formula; symmetry; system; theory; remark; maximum zone-center phonon frequency (no LO-TO splitting) [1/cm]
F6In2Zr; #12; +1% uniaxial strain along [100]; PBEsol; without LO-TO splitting; 566